## AlVZr2N (P4/mmm)
r2SCAN meta-GGA results
Re(ε) at 633 nm: 4.8
ε2 at 633 nm: 22

## In5Mg6Sb (P2/m)
r2SCAN meta-GGA results
stiffness matrix element C46: -1.0 GPa